First-principles data

According to r²SCAN, Ga4InP2Sb3 [Imm2, #44] has an In5P2Sb3–Ga5P2Sb3 mixing energy (Imm2 endmembers as reference) of 15.17 meV per atom.